crystal	symmetry	system	functional	remark	result
wurtzite AlN	P6_3mc	germanium-vacancy pair (Ge_Al–v_N), charge -2, atom: Ge with 3 N at 2.34 to 2.86 Å and 4 Al at 2.36 to 2.89 Å, part of the defect	HSE06 ΔSCF on r2SCAN geometries	such values missed their lab check	Ge 2p BE shift referenced to the germanium-on-aluminum defect with charge +1 -4.44 eV
pseudomorphic Si0.5Ge0.5 layer on the Si(001) substrate	-	Ge atom (bonded to 2 Si at 2.38 to 2.40 Å and 2 Ge at 2.42 to 2.45 Å; 3.8 Å from the defect's centre; 2.1 Å into the Si0.5Ge0.5 from the interface) at a Ge vacancy (charge -1; spin moment 1 μB; 4.9 Å into the Si0.5Ge0.5 from the interface) in a stack	HSE06 ΔSCF	atoms' shifts narrowly missed their lab check; one small model of the interface; the mean of any spin-split line	Ge 2p binding energy minus its average over interior sites of the Si0.5Ge0.5 without the defect -0.30 eV
diamond-cubic Ge	Fd-3m	vacancy of Ge next to interstitial F, at the measured lattice, charge -3, atom: Ge with 4 Ge at 2.47 to 3.07 Å and 1 F at 2.67 Å, 2.0 Å from the defect	PBEsol ΔSCF on r2SCAN geometries	such values missed their lab check; one k-point can split like atoms by about 0.3 eV	ΔE_B(Ge 2p) relative to the perfect crystal -1.13 eV
pseudomorphic Si0.75Ge0.25 layer on the Si(001) substrate	-	Ge atom (bonded to 4 Si at 2.41 to 2.62 Å; 3.5 Å from the defect's centre; 6.4 Å into the Si0.75Ge0.25 from the other interface) at a Ge vacancy (charge -2; 7.6 Å into the Si0.75Ge0.25 from the interface) in a stack	r2SCAN ΔSCF on HSE06 geometries	atoms' shifts narrowly missed their lab check; one small model of the interface	Ge 2p CLS vs. the same atom with the defect absent -0.85 eV
C	Fd-3m	Ge on C's site next to O on C's site, charge +2, atom: Ge with 3 C at 1.76 Å and 1 O at 1.82 Å, part of the defect	PBEsol ΔSCF on r2SCAN geometries	such values missed their lab check; one k-point can split like atoms by about 0.3 eV	Ge 2p BE shift referenced to the germanium-on-carbon defect with charge 0 2.94 eV
A-La2O3	-	germanium-silicon pair (Ge_La–Si_La), charge 0, atom: Ge with 3 O at 1.90 to 2.11 Å, part of the defect	r2SCAN ΔSCF	such values missed their lab check	Ge 2p BE shift referenced to the germanium-on-lanthanum defect with charge +1 -1.29 eV; initial-state contribution to the Ge 2p core-level shift relative to substitutional Ge on the La site in charge state +1 -1.05 eV; final-state contribution to the Ge 2p core-level shift relative to Ge on the La site in charge state +1 -0.24 eV
zinc blende SiGe	-	platinum dopant on a silicon site, an ordered alloy, charge -2, atom: Ge with 3 Si at 2.35 to 2.40 Å and 1 Pt at 2.38 Å, 2.4 Å from the defect	PBEsol ΔSCF on r2SCAN geometries	such values missed their lab check; metastable, as the same atoms form a lower defect; the ground state's spin is unsure; one k-point can split like atoms by about 0.3 eV	ΔE_B(Ge 2p) relative to the perfect crystal -1.04 eV